{"compound": "Ge8SiC", "space_group": "#44", "system": "point defect Sb_Si, substituted fraction x = 1/5", "method": "r²SCAN", "substitutional energy [eV]": 0.81}
{"compound": "KVCl6", "space_group": "#216", "system": "point defect Mo_V, substituted fraction x = 1/4", "method": "r²SCAN", "substitutional energy [eV]": 0.88}
{"compound": "Ta3Mn", "space_group": "#223", "system": "point defect W_Ta, substituted fraction x = 1/24", "method": "GGA-PBEsol", "substitutional energy [eV]": -0.06}
{"compound": "Mg2HgS3", "space_group": "#43", "system": "point defect In_Hg, substituted fraction x = 1/4", "method": "GGA-PBEsol", "substitutional energy [eV]": 0.15}
{"compound": "AgNCO", "space_group": "P21/m", "system": "Ca substituting for Ag, 1 in 8", "method": "r²SCAN+rVV10", "remark": "doubtful: it includes the strain energy of another functional's geometry", "substitutional energy [eV]": -3.81}
{"compound": "InGa3Se3S", "space_group": "#160", "system": "point defect Cd_Ga (next to 1 Ga and 3 S), substituted fraction x = 1/12", "method": "LDA", "remark": "doubtful: it includes the strain energy of another functional's geometry", "substitutional energy [eV]": 0.81}
{"compound": "Mo4C3Si", "space_group": "#25", "system": "point defect Ga_Si, substituted fraction x = 1/4", "method": "GGA-PBEsol", "substitutional energy [eV]": 1.57}
{"compound": "RbTlI2", "space_group": "#160", "system": "point defect Pb_Tl, substituted fraction x = 1/7", "method": "PET-OMat-S (machine-learned potential)", "substitutional energy [eV]": 1.04}